Crystal	System	Functional	Remark	⁶⁹Ga isotropic hyperfine coupling [MHz]	Dipolar hyperfine coupling T(⁶⁹Ga) (A∥ = A_iso + 2T) [MHz]
β-Ga2O3	Mg–Be complex (Mg(Ga)–Be(Ga)), charge -1, spin 1/2, on the Ga site with 4 O at a mean 1.84 Å and the Ga site with 6 O at a mean 2.00 Å, about C1 symmetry, nucleus: Ga with 4 O at 1.83 to 1.86 Å, 3.36 Å from the atom with the most spin	PBEsol on HSE06 geometries	the isotropic part lacks core polarization	-15.8	0.61
wurtzite GaN	Mn–B complex (Mn(Ga)–B(Ga)), charge +1, spin 3/2, about C1 symmetry, nucleus: Ga with 4 N at 1.93 to 2.01 Å, 3.24 Å from the atom with the most spin	r2SCAN on HSE06 geometries	the isotropic part lacks core polarization; in a test radical the isotropic part was over 25% off the all-electron value	24.7	1.81